Formula; Space group; Case; Method; Remark; Result; measured
BeZnSe₂; P4̄m2, No. 115; -; r²SCAN+rVV10; -; calculated bandgap energy 3.03 eV; -
Ca₇C₃N₆F₈; C2/m, No. 12; -; r²SCANh; -; volume 14.1 Å3/atom; -
Li2AgTaTe4; P-42m; -; DFT (r2SCAN); -; "ρ 5.30 g/cc; energy above the lowest-energy combination of other phases 52 meV/atom; cohesive energy 3.48 eV atom⁻¹"; -
TiMn₂O₆; P1, No. 1; -; DFT (r2SCAN); -; net magnetization 0.00 μ_B/atom; -
Hf₂B₃; Cmcm, No. 63; -; r²SCAN+rVV10; -; "ωp (E ∥ a) 3.81 eV; plasma energy along the b direction 3.88 eV; plasma frequency ωp along c 5.13 eV; largest principal value of the plasma frequency tensor 5.13 eV"; -
wurtzite zinc telluride; -; -; an optimally tuned hybrid (PBE-based); -; "tuned short-range exact-exchange admixture 32.2 %; second central moment of the Wannier function used in the tuning procedure 3.54 Å²"; -
gallium monoselenide; C2/m, No. 12; bands: hse06, direction: fastest, kelvin: 300, field: 100, length: 50; ensemble Monte Carlo (on r²SCAN's valleys corrected by HSE06); -; Monte Carlo electron mobility along the field 500 cm² V⁻¹ s⁻¹; -
FePaC₂; P4/nmm, No. 129; -; DFT (r2SCAN); -; B0 220 GPa; -
ScCsP₂Se₆; P312, No. 149; start: r²SCAN; G0W0@r²SCAN; -; "lowest direct Eg^QP (G0W0 from r2SCAN) 3.86 eV; direct QP gap minus fundamental QP gap (G_0W_0 from r2SCAN) 0.09 eV"; -
RbCsGeCl₆(331) slab; F4̄3m, No. 216; -; r²SCAN+rVV10; -; γ_surf 0.21 J/m2; -
Zn₅Ba₂O₇; Cmc2₁, No. 36; -; DFT (r2SCAN); without LO-TO splitting; highest phonon wavenumber at q = 0 (without LO–TO splitting) 660 cm-1; -
α-krypton(II) fluoride; -; -; rev-vdW-DF2; -; net magnetization 0.00 μ_B/atom; -
KNaSb2Se2S2; P1; -; r²SCAN+rVV10; -; E_form -0.78 eV atom⁻¹; -
GaSi2Se; P3m1; -; r²SCAN+rVV10; -; "modulus of rigidity 29 GPa; Young's modulus 71 GPa"; -
RuAs; P63/mmc; (10-11) surface; DFT (r2SCAN); -; γ_surf 0.73 J/m2; -
zircon-type yttrium orthoarsenate; -; temperature: 300; DFT (r2SCAN); -; "lattice thermal conductivity along the most conductive direction at 300 K (BTE, r2SCAN) 18.04 W/(m·K); lattice contribution to the thermal conductivity at 300 K (directional average, single isotope per element, r2SCAN + BTE) 13.46 W/(m·K); fractional four-phonon contribution to the inverse lifetime of heat-carrying phonons at 300 K from Boltzmann transport theory at the r2SCAN level 5.0 %; Λ at κ_cum/κL = 0.5 (r2SCAN phonon BTE, 300 K) 36.0 nm; lattice thermal conductivity along the a axis at 300 K from the Boltzmann transport equation with r2SCAN 11.14 W/(m·K); lattice thermal conductivity along the b axis at 300 K (BTE, r2SCAN) 11.14 W/(m·K)"; -
ZnGeSe3; I-42d; -; r²SCAN+rVV10; -; net magnetization 0.00 μ_B/atom; -
BaAg8; Cmcm; -; DFT (r2SCAN); -; "modulus of rigidity 19 GPa; Young's modulus 51 GPa"; -
In₁₁S₁₆; R3̄m, No. 166; -; r²SCAN with the coupling to phonons; -; electronic heat capacity coefficient γel (r2SCAN functional) 2.73 mJ/(mol K²); -
trifluoramine(100) slab; P2₁3, No. 198; -; r²SCAN+rVV10; -; IP 8.87 eV; -
AgBS2; I-42d; -; DFT (r2SCAN); -; "optical permittivity ε_opt 7.04; lowest optical phonon frequency at Γ 44 cm-1; top of the phonon spectrum at Γ with the LO–TO correction applied 681 cm-1"; -
Ir₇Sc₄Ge₆(100) slab; Im3̄m, No. 229; -; DFT (r2SCAN); -; γ_surf 2.10 J/m2; -
LiFeF4; P21/c; -; r²SCAN+U; -; "ρ 3.53 g/cc; energy above the lowest-energy combination of other phases 9 meV/atom"; -
Cs2HfO3; Cmce; (010) surface; DFT (r2SCAN); -; IP 3.76 eV; -
Ga₂BeGeN₄; I4̄2m, No. 121; -; r²SCAN+rVV10; -; volume 10.2 Å3/atom; -
AgMgGaSe3; Cm; -; Boltzmann equation in r²SCAN+rVV10; -; "wave-like tunneling fraction of the lattice thermal conductivity at 300 K from the Boltzmann transport equation with r2SCAN 6.51 %; r2SCAN Boltzmann-transport lattice thermal conductivity anisotropy (highest/lowest direction) at 300 K 1.84; 300 K lattice thermal conductivity (LTC) in the lowest-κ direction from r2SCAN Boltzmann transport calculations 1.12 W/(m·K); average phonon broadening relative to mode frequency at 300 K from the BTE with the r2SCAN functional 3.56 %; average lattice thermal conductivity at 300 K from the Boltzmann transport equation with r2SCAN 1.50 W/(m·K)"; -
CoNi; Pmma; (011) surface; DFT (r2SCAN); -; electron work function 4.77 eV; -
CoNaGe₂O₆; P3̄1m, No. 162; temperature: 300; Boltzmann equation in r²SCAN; -; "average lattice thermal conductivity at 300 K from the Boltzmann transport equation with r2SCAN 15.28 W/(m·K); lattice thermal conductivity along the least conductive direction at 300 K (r2SCAN) 1.75 W/(m·K); r2SCAN anisotropy ratio (max/min) of the lattice thermal conductivity κL at 300 K 12.6; average frequency-normalised phonon broadening at 300 K at the r2SCAN level 1.3 %; wave-like tunneling fraction of the lattice thermal conductivity at 300 K from the Boltzmann transport equation with r2SCAN 3.37 %"; -
ReB; P6̄m2, No. 187; -; DFT (r2SCAN); -; net magnetization 0.00 μ_B/atom; -
In4AsP3; Amm2; (100) surface; r²SCAN+rVV10; -; γ_surf 0.80 J/m2; -
CdCsSb; P4/nmm, No. 129; -; hybrid DFT (HSE06); -; calculated bandgap energy 0.00 eV; -
lithium metagallate; P4₁2₁2, No. 92; -; G0W0@r²SCAN; -; "G0W0 onset of fast impact ionisation for electrons 13.4 eV; calculated G0W0 band gap used for the impact ionization rates 6.26 eV; G_0W_0 lifetime τe at E − E_CBM = 15 eV 4.18 fs"; LiGaO2 (Pna21): band gap = 5.2 eV